[ωB97X-D3(BJ)] transition state for the gas-phase protolysis reaction Ta(OH)3Cl2 + H2O → Ta(OH)4Cl + HCl, singlet reaction channel: H-Cl distance (forming bond) = 1.36 Å, H-Cl Mayer bond order (forming bond) = 0.78
[ωB97X-V] entrance-channel complex of the protolysis ReCl₅(g) + HN(CH₃)₂(g) → Re(N(CH₃)₂)Cl₄(g) + HCl(g), spin triplet: H-Cl distance (bond that the reaction forms) = 2.50 Å, H-Cl Mayer bond order (bond that the reaction forms) = 0.00